Ag8CuIn5 (P3m1) | PBEsol | formation energy from the elements: 0.08 eV per atom